r2SCAN meta-GGA predicts that TcNb₄Ta₄ [I4/mmm] has an imaginary part of the interband dielectric function at 0.5 eV of 111, an imaginary part of the interband dielectric function at 0.75 eV of 54, an imaginary part of the interband dielectric function at 1 eV of 25, an imaginary part of the interband dielectric function at 1.25 eV of 18, an imaginary part of the interband dielectric function at 1.5 eV of 17 and an imaginary part of the interband dielectric function at 2 eV of 20.
r2SCAN meta-GGA gives PdRhCa [Imma] an imaginary part of the interband dielectric function at 3 eV of 9.1 and an imaginary part of the interband dielectric function at 5 eV of 5.1.
r2SCAN meta-GGA gives ordered Hf₀.₅Zr₀.₅Fe [P4/mmm] an imaginary part of the interband dielectric function at 3 eV of 22 and an imaginary part of the interband dielectric function at 5 eV of 12.
r2SCAN meta-GGA predicts that Hf2PdCu3Al2 [P-4m2] has an imaginary part of the interband dielectric function at 0.5 eV of 38, an imaginary part of the interband dielectric function at 0.75 eV of 25, an imaginary part of the interband dielectric function at 1 eV of 26, an imaginary part of the interband dielectric function at 1.25 eV of 24, an imaginary part of the interband dielectric function at 1.5 eV of 23 and an imaginary part of the interband dielectric function at 2 eV of 15.
r2SCAN meta-GGA gives SnCuEr [P6₃/mmc] an imaginary part of the interband dielectric function at 3 eV of 9.7 and an imaginary part of the interband dielectric function at 5 eV of 9.7.
r2SCAN meta-GGA predicts that Sn₃Sc₄La₂O₂ [I4/mmm] has an imaginary part of the interband dielectric function at 3 eV of 12 and an imaginary part of the interband dielectric function at 5 eV of 7.8.
r2SCAN+rVV10 gives Bi₃Sr₄Ba₂O₂ [I4/mmm] an imaginary part of the interband dielectric function at 0.5 eV of 22, an imaginary part of the interband dielectric function at 0.75 eV of 5.4, an imaginary part of the interband dielectric function at 1 eV of 2.5, an imaginary part of the interband dielectric function at 1.25 eV of 1.3, an imaginary part of the interband dielectric function at 1.5 eV of 0.51 and an imaginary part of the interband dielectric function at 2 eV of 0.57.
r2SCAN meta-GGA gives Sn₃RhY₃Ge₂ [P6̄2m] an imaginary part of the interband dielectric function at 0.5 eV of 67, an imaginary part of the interband dielectric function at 0.75 eV of 46, an imaginary part of the interband dielectric function at 1 eV of 30, an imaginary part of the interband dielectric function at 1.25 eV of 20, an imaginary part of the interband dielectric function at 1.5 eV of 20 and an imaginary part of the interband dielectric function at 2 eV of 21.